Calculated properties

When a cobalt interstitial (Coᵢ) in alpha-Al₂O₃ (space group R-3c, no. 167) (charge +2, spin 3/2, about Ci symmetry, nucleus: Al with 6 O at 1.83 to 2.01 Å, 3.69 Å from the atom with the most spin, mean of 2 alike) is calculated with PBEsol on HSE06 geometries (remark: the isotropic part lacks core polarization), the ²⁷Al isotropic hyperfine coupling constant is 1.83 MHz and the axial part b of the aluminum-27 hyperfine interaction (A∥ = A_iso + 2b) is 0.50 MHz.

We ran r2SCAN on HSE06 geometries on an antimony-for-nitrogen substitution (Sb(N)) in w-AlN (charge +1, spin 1/2, about C3v symmetry, nucleus: Al with 3 N at 1.86 to 1.87 Å and 1 Sb at 2.39 Å, 2.39 Å from the atom with the most spin, mean of 3 alike) (remark: the isotropic part lacks core polarization) and found that its ²⁷Al isotropic hyperfine coupling constant is -8.36 MHz and its axial part b of the aluminum-27 hyperfine interaction (A∥ = A_iso + 2b) is 1.67 MHz.